Formula; Symmetry; System; Theory; Result
LaHfAu2Ga2; P-6m2; -; PET-OMat-S (machine-learned potential); "c44 36.45 GPa; Voigt-Reuss-Hill Poisson ratio ν_VRH 0.299; polycrystalline longitudinal elastic wave velocity vl 3.695 km s⁻¹; transverse sound velocity vt of the polycrystalline aggregate 1.978 km s⁻¹; θD from the mean sound velocity 237.7 K"
zinc silicon nitride; P3m1; uniaxial strain ε = +1.5% along [11-20]; GGA-PBEsol; V/N 11 A^3/atom
ordered Sn0.75Ge0.25Se; Cm; under 1 GPa; LC-ωPBE; calculated E_gap 4.5 eV
CsRbGeBr2Cl2; I4mm; -; r²SCAN; V/N 36 A^3/atom